Computed values

We ran r2SCAN on the (100) surface of Ta3NbN4 (Imm2) (7.3 Å film) (remark: doubtful: it includes the strain energy of another functional's geometry) and found that its specific surface energy is 3.37 J/m2.
We ran r2SCAN on the (010) surface plane of BaLaAgS3 (P2_1/m, No. 11) (film thickness 4.2 Å) and found that its specific surface energy is 0.50 J/m2.
We ran r2SCAN+rVV10 on the (11-20) surface plane of hexagonal perovskite BaNiO3 (film thickness 5.6 Å) and found that its specific surface energy is 1.15 J/m2.
When the (11-20) surface plane of Rh2CoAl (P3m1, No. 156) (film thickness 5.4 Å) is calculated with HSE06 (remark: doubtful: it includes the strain energy of another functional's geometry), the specific surface energy is 1.86 J/m2.